GGA-PBEsol run on tetragonal ZrO₂, +2% strain along [110], no Poisson relaxation finished: static dielectric constant ε0 = 76.0; vs observed: unstrained ZrO2 (tetragonal, P42/nmc): static permittivity 26 (ceramic, 298 K, at 100 kHz)
GGA-PBEsol run on SrCa₃F₈ (space group Pm3̄m), +3% strain along [111], no Poisson relaxation finished: static dielectric constant ε0 = 8.8
GGA-PBE run on Ga₂AlP₃ (space group I4̄m2), P = 2 GPa finished: static dielectric constant ε0 = 11.8
r²SCAN run on H₄NF (space group P6₃mc), (0001) biaxial strain, ε = -0.5% finished: static dielectric constant ε0 = 4.1
GGA-PBEsol run on wurtzite GaN (space group P63mc), +3% biaxial strain in the (0001) plane finished: static dielectric constant ε0 = 11.3; vs observed: unstrained GaN (P63mc): static permittivity 9 (300 K)
PBE+D3(BJ) run on WMoS₂Se₂ (space group Cm), +1.6% strain along [010], no Poisson relaxation finished: static dielectric constant ε0 = 13.4
GGA-PBE run on HfSiC₂ (space group R3m), +1.5% [11̄00] uniaxial strain finished: static dielectric constant ε0 = 16.6
GGA-PBEsol run on Mg₂OsH₆ (space group Fm3̄m), (111) biaxial strain, ε = +3% finished: static dielectric constant ε0 = 19.4
GGA-PBEsol run on rock-salt CsCl (space group Fm3̄m), P = 6 GPa finished: static dielectric constant ε0 = 4.6; vs observed: CsCl (Pm-3m) at ambient pressure: static permittivity 7.2 (table mostly at 300 K)
GGA-PBE run on ZrSi₂N₄ (space group I4̄2d) finished: static dielectric constant ε0 = 21.6
GGA-PBE run on ScInO₃ (space group R32) finished: static dielectric constant ε0 = 17.6
GGA-PBEsol run on Zr₃N₄ (space group Fd3̄m) (remark: doubtful) finished: static dielectric constant ε0 = 115.6; vs observed: Zr3N4 (amorphous): static permittivity 36 (film, grown by atomic layer deposition)
GGA-PBEsol run on GaAl₂N₃ (space group Immm) finished: static dielectric constant ε0 = 25.3
PBE+D3(BJ) run on alpha-V₂O₅ finished: static dielectric constant ε0 = 18.4; vs observed: static permittivity 14
GGA-PBEsol run on ScCu₂InO₄ (space group C2/m), +1% [001] uniaxial strain (remark: doubtful) finished: static dielectric constant ε0 = 11.4
GGA-PBEsol run on PbF₂ (space group P4₁2₁2) finished: static dielectric constant ε0 = 18.8; vs observed: PbF2 (phase not stated): static permittivity 26.3 (298 K)